DFT results

Formula	Space group	Case	Functional	Remark	Si 2p BE(defective) − BE(pristine), initial state only, single atom, higher-valued of 2 kinds of site at 3.2 Å from the defect centre [eV]	Defect-induced change in the 1s binding energy of one carbon atom 3.2 Å from the center of the defect (initial-state model, relative to the perfect crystal) [eV]	Initial-state Si 2p BE shift vs. the perfect crystal (avg. of 2 atoms, 3.3 Å from defect center) [eV]	Initial-state C 1s BE shift vs. the perfect crystal (avg. of 2 atoms, 3.4 Å from defect center) [eV]	Defect-induced change in the 2p binding energy of one silicon atom 5.1 Å from the center of the defect (initial-state model, relative to the perfect crystal) [eV]
4H-SiC	P63mc	Al on Si's site next to interstitial F, 4H polytype, charge 0, on the Si site with 4 C at 1.88 to 1.89 Å	r2SCAN	such values missed their lab check	0.01	0.41	-0.07	0.15	0.21